Computed values

| Compound | System | Functional | Remark | Tensile surface stress along the 5.11 Å in-plane lattice vector (compression negative) [N/m] | Surface stress σ$_s$ perpendicular to the 5.11 Å cell vector (negative if compressive) [N/m] | Absolute in-plane shear surface stress parallel to the 5.11 Å cell edge [N/m] |
|---|---|---|---|---|---|---|
| m-Hf$_{0.5}$Zr$_{0.5}$O$_2$ (001) slab in vacuum (P21/c, 6 cation layers) | hafnium and zirconium occupying alternate planes, 3 H$_2$O added to each face of the 27 Å² cell | r2SCAN+rVV10 | not checked against measurements | -0.12 | -2.26 | 0.10 |